Compound & Symmetry & Functional & Result \\
\hline
IrSr$_2$B$_{10}$ & Pbam, No. 55 & r2SCAN meta-GGA & magnitude of e²qQ/h at the Ir site 555 MHz; frequency of the uppermost Ir NQR line 299 MHz \\
double perovskite IrCeSr$_2$O$_6$ & - & r2SCAN meta-GGA & magnitude of e²qQ/h at the Ir site 491 MHz; frequency of the uppermost Ir NQR line 246 MHz \\
PtNiBa$_6$ & P$\bar{3}$1c, No. 163 & r2SCAN meta-GGA & magnitude of e²qQ/h at the Ni site 0.619 MHz; frequency of the uppermost Ni NQR line 0.310 MHz; EFG tensor eigenvalue V$_{zz}$ for Pt -1.05 ×10²¹ V/m²; η$_Q$(Pt) 0.00 \\
NaHg2AcF8 & P2/m & r2SCAN meta-GGA & magnitude of e²qQ/h at the Hg site 112 MHz; frequency of the uppermost Hg NQR line 57.1 MHz \\
AuPt$_6$Ni & P4/mmm, No. 123 & r2SCAN meta-GGA & magnitude of e²qQ/h at the Au site 29.6 MHz; frequency of the uppermost Au NQR line 14.8 MHz \\
AuCoSc$_4$ & C2/c, No. 15 & r2SCAN meta-GGA & magnitude of e²qQ/h at the Au site 270 MHz; frequency of the uppermost Au NQR line 137 MHz \\
SnAu$_2$Cs$_2$S$_4$ & Fddd, No. 70 & r2SCAN+rVV10 & magnitude of e²qQ/h at the Au site 711 MHz; frequency of the uppermost Au NQR line 363 MHz \\
HgMgSe$_2$ & P2$_1$/m, No. 11 & r2SCAN+rVV10 & magnitude of e²qQ/h at the Hg site 514 MHz; frequency of the uppermost Hg NQR line 278 MHz \\